Simulation summary

C2 Ga1 Ta4 Zn1 (P-6m2); SevenNet-l3i5 (machine-learned potential); V/N: 14.3 Å³ per atom
Fe4 Ni1 Pd2 Pt2, film, in (100) orientation,, slab thickness of about 11 Å, indexed in the ordered cell, Pd atoms nearest the surface replaced with Co; GGA-PBEsol; DOS near EF (about ±0.2 eV): 0.891 states/eV per atom; spin polarisation in the vicinity of the Fermi level: -58.62 %; largest local magnetic moment (spin contribution): 2.965 μ_B
Ag4Cu3 (C2/m), (001) surface, 7.5 Å film; HISS (remark: doubtful: it includes the strain energy of another functional's geometry); specific surface energy: 0.95 J m-2
Hf1 O4 Si1 (I41/amd), (110) face, film 7.0 angstroms in thickness; GGA-PBEsol; calculated bandgap energy: 4.31 eV [experimental value: bulk Hf1 O4 Si1 (amorphous): band gap 6.0 eV]
α-NdB3O6; GGA-PBEsol; net spin moment: 0.30 μB/atom
Cr1 Cu1 O2 (C2/m); PBEsol+DMFT; maximum PM-phase persistent d-shell moment: 2.892 μ_B; largest instantaneous d-shell moment m_inst: 3.043 μ_B
Ag1 Au2 (I4/mmm); LDA; DOS near EF (about ±0.2 eV): 0.315 states/eV per atom; average Fermi velocity: 10.71 10⁵ m/s
Al1 O6 Pb2 Ta1 (R-3), zinc substituting for aluminum, on 1 of 4 sublattice sites; SevenNet-l3i5 (machine-learned potential); substitution energy: 5.19 eV
LaYSbTe (R3m), Pb substituting for Sb, 1 in 7; r²SCAN; substitution energy: 1.20 eV
Al2 Ca1 Pt1 (R3m); r²SCAN; DOS near EF (about ±0.4 eV): 0.378 states/eV per atom
In1 La1 Zn1 (P63mc); HSE06; DOS near EF (about ±0.4 eV): 0.181 states/eV per atom
Ca2 Ir1 Zn6 (P-3m1); OFR2 (remark: doubtful); DOS near EF (about ±0.2 eV): 0.334 states/eV per atom
Ba2Ag3HgGa6 (P-6m2); r2SCAN-L (remark: doubtful: it includes the strain energy of another functional's geometry); alloy formation enthalpy from the P6/mmm parent compounds BaAg2Ga3 and BaHg2Ga3: -1.426 meV atom⁻¹
Zn6SSe2Te3 (Pm); GGA-PBEsol; calculated maximum bandgap in the neighbourhood of the Fermi energy: 0.899 eV; calculated energy gap between occupied and unoccupied states: 0.899 eV
Hf1 Nb1 Zr3 (P-1), (010) face, film 7.0 angstroms in thickness; HSE06 (remark: doubtful: it includes the strain energy of another functional's geometry); specific surface energy: 1.70 J m-2
C2 S1 V4 Zn1 (P-6m2); PET-MAD-S 1.6 (machine-learned potential); V/N: 11.6 Å³ per atom